| Formula | Space group | Case | Method | Result |
|---|---|---|---|---|
| MgZn2Te3 | C2221 | (110) surface, 5.9 Å film | HLE16 | calculated band-gap energy 2.7 eV |
| BaLaFeBiO6 | Cm | - | DFT (r2SCAN) | lattice constant a 10.06 angstrom; cell parameter along the b axis 5.870 angstrom; c-axis lattice parameter 5.890 angstrom |